First-principles data

crystal, space group, system, experiment, method, calculated energy gap [eV]
ThCN, C2/m, (100) plane strained biaxially by -1%, -, HSE06, 2.21
W2S3Se, Pmm2, -, -, r²SCAN+D3(BJ), 1.04
Ga2NP, P3m1, (0001) plane strained biaxially by +1%, -, PBE+D3, 0.00
AgNbO3 (silver niobium oxide), Fd-3m, -, AgNbO3 (phase not stated): band gap 2.7 eV, PBEsol, 0.80